First-principles data

| compound | symmetry | system | theory | remark | result |
|---|---|---|---|---|---|
| Heusler MgNi2In | Fm-3m | - | DFT (r2SCAN) | - | DOS within ~0.4 eV of EF 0.581 states/eV per atom |
| In3Sn | Pm-3m | neutral interstitial C atom, 32-atom cell | DFT (r2SCAN) | doubtful | DOS within ~0.4 eV of EF 0.456 states/eV per atom |
| rock-salt indium(II) telluride | - | Sn replacing In, 1 in 16 | hybrid DFT (HSE06) | - | DOS within ~0.4 eV of EF 0.398 states/eV per atom |
| Mn3Co4Pt | P4mm | neutral missing Pt atom, 32-atom cell | DFT (PBEsol) | doubtful | DOS within ~0.4 eV of EF 1.371 states/eV per atom; spin polarization P close to the Fermi level -13.83 %; net spin magnetization integrated over the cell 11.13 μ_B; highest spin magnetic moment among all atomic sites 2.030 μ_B |